Computed values

* otherwise H-covered Si(001)-2×1, reaction Si(SiH3)4(g) → Si(SiH3)3* + SiH3* (dissociative adsorption) at neighbouring atoms of two dimers in one row (bare Si and bare Si), 2.36 nm² cell: r²SCAN+rVV10 minimum length of the two newly formed Si-Si bonds in the product state 2.33 Å, length of the longer of the two new Si–Si bonds in the product 2.37 Å